First-principles data

[DFT (r2SCAN)] amorphous Ga-Zn oxide (Ga:Zn = 2:1), O atom (bonded to 2 Ga and 1 Zn; 3.90 Å from the defect) at interstitial H (charge -1; as H on metal; nearest metals Ga at 1.7 Å, Zn at 1.8 Å, Ga at 2.2 Å, Zn at 3.0 Å and Ga at 3.1 Å) (remark: not checked against measurements; a learned potential made the glass; usually not the lowest form at this charge; without the cell's charged background, about 0.2 eV higher per unit of positive charge; with the core hole its sign may differ): initial-state O 1s binding-energy shift (relative to its element's mean in the defect-free film) = -0.07 eV, initial-state O 1s binding-energy shift (relative to the same atom without the defect) = -0.11 eV
[RPBE on r2SCAN geometries] ditantalum nitride (Ta2N) (P-31m), vanadium replacing tantalum, Δμ_i ≤ 0 and vacancy E_f ≥ 0 as the only bounds on the rich limits, no limits from other compounds (remark: not checked against measurements): solution energy (Ta-rich, V from bulk V) = 0.17 eV, solution energy (N-rich, V from bulk V) = -1.00 eV
[rev-vdW-DF2] NbI5 adsorbed on the Si-terminated NbSi2(10-12) surface pre-covered by 5.2 I nm⁻², 1.53 nm² surface supercell (remark: it may split as it lands): shortest bond from adsorbate I to surface Si = 2.74 Å, longest Nb-I bond length within the adsorbate = 3.02 Å
[DFT (r2SCAN)] amorphous In-Ga-Zn oxide (In:Ga:Zn = 1:4:1), O atom (bonded to 3 Ga; 2.62 Å from the defect) at an O vacancy holding one H (charge -1; as H on metal; the missing O was bonded to 1 In, 2 Ga and 1 Zn; nearest metals Ga at 1.7 Å, Zn at 2.1 Å, In at 2.3 Å, Ga at 2.6 Å and Ga at 3.4 Å) (remark: not checked against measurements; a learned potential made the glass; metals trap two of the electrons, and in HSE06 such forms are almost never as stable as charge +1; includes a lasting rearrangement of the glass; without the cell's charged background, about 0.2 eV higher per unit of positive charge; with the core hole its sign may differ): initial-state O 1s binding-energy shift (relative to its element's mean in the defect-free film) = -0.22 eV, initial-state O 1s binding-energy shift (relative to the same atom without the defect) = 0.17 eV
[hybrid DFT (HSE06)] near-interface In vacancy in Al2O3/In0.5Ga0.5As(110), 2.6 Å into In0.5Ga0.5As from interface 2, lower (110) face of In0.5Ga0.5As against Al2O3, site bonded to 4 As (remark: one site in one model; one charge is only metastable; includes a wider rearrangement of the stack; the defect moves or rebonds away from this site; not converged with the cell's size; an unsure charge correction; this method missed its lab check): transition level above valence band of In0.5Ga0.5As (0/-1) = -1.32 eV, transition level below conduction band of In0.5Ga0.5As (0/-1) = 1.84 eV, transition level above valence band of amorphous Al2O3 (0/-1) = 1.98 eV, transition level below conduction band of amorphous Al2O3 (0/-1) = 3.46 eV
[DFT (r2SCAN)] F-43m InP host with titanium incorporated at 3.12% of the indium lattice positions (6.1×10²⁰ cm⁻³), dopants neutral and periodically arranged, cell fixed at undoped r2SCAN+rVV10, Wyckoff site symmetry -42m, no SOC (remark: not checked against measurements; another form is close in energy, and other methods may prefer it): mean energy of the minority-spin Ti d level in the conduction band (above the valence band edge) = 2.11 eV, bottom of the minority-spin Ti d level in the conduction band (above the valence band edge) = 1.67 eV, top of the minority-spin Ti d level in the conduction band (above the valence band edge) = 2.79 eV, filling of the minority-spin Ti d level in the conduction band = 0.0 %, share on Ti of the minority-spin Ti d level in the conduction band = 50 %
[HISS] a Si dangling bond (backed by two Si and one O) with added CH3 near the interface of HfO2 on Si(001), 0.5 Å into the Si from interface 1, the upper (001) face of Si against HfO2 (remark: one site in one model; shallow levels aren't counted; a lower structure may be missing): stable charge across the gap of Si = 0.00 e
[r2SCAN+rVV10] 5-atom Mg cluster on the bare GaAs(110) surface, energetically preferred flat adsorption geometry (remark: the flat form isn't level): shortest Mg-Mg distance within the cluster = 3.27 Å, shortest distance to a surface Ga atom = 2.65 Å, net Bader charge on the cluster = 6.13 e, net Hirshfeld spin moment on the cluster = 0.0 μB, adhesion energy against the free cluster frozen in this shape (positive if bound) = 7.47 eV